Calculated properties

Calculations on Ti2MoGeSi5 (C2) with r2SCAN meta-GGA yield a cell volume per atom of 14.0 Å3/atom.

Calculations on Al2CO (R-3m) with SCAN+rVV10 yield a cell volume per atom of 9.8 Å3/atom.